First-principles data

Formula; System; Theory; Remark; Result
TiN(111)/o-Hf0.5Zr0.5O2/TiN(111) heterostructure with extra O at an areal density of 5.6 nm⁻²; "O atom (bonded to 2 Hf at 2.02 to 2.15 Å and 1 Zr at 2.03 Å; 3.1 Å from the defect's centre; 4.2 Å into the orthorhombic Hf0.5Zr0.5O2 from the electrode's outer plane that the polarization points away from) at Si on Zr's site (3.2 Å into the orthorhombic Hf0.5Zr0.5O2 from the electrode's outer plane that the polarization points away from) in a stack"; PBEsol ΔSCF on r2SCAN geometries; "atoms' shifts narrowly missed their lab check; one small model of the interface; the oxide has a head-to-head domain wall"; "O 1s binding energy shift with respect to the same atom without the defect -0.52 eV; O 1s initial-state shift referenced to the same atom without the defect -0.61 eV; final-state term of ΔE_B(O 1s) relative to the same atom in the defect-free model 0.09 eV"
Si(100)-(2×1), with one Br on each dimer atom, after replacing 1.7 Br per nm² by F; reaction Br(surface) + HF(g) → F(surface) + HBr(g), 1.18 nm² cell; RPA@PBEsol//r2SCAN+rVV10; r2SCAN+rVV10 missed its lab check on metals; coverage-averaged reaction energy, 0 → this coverage -0.09 eV